First-principles data

At the PET-MAD-S 1.6 (machine-learned potential) level, C2N4Nb3Zr3 [No. 99] shows a bulk elastic modulus of 214 GPa.